- SnPb3Se2Te2 (Imm2): r2SCAN meta-GGA (remark: doubtful: the cell and its end members may not have kept one structure) ΔH_mix relative to Pb2SeTe (I41/amd) and Sn2SeTe (I41/amd) 3.357 meV atom⁻¹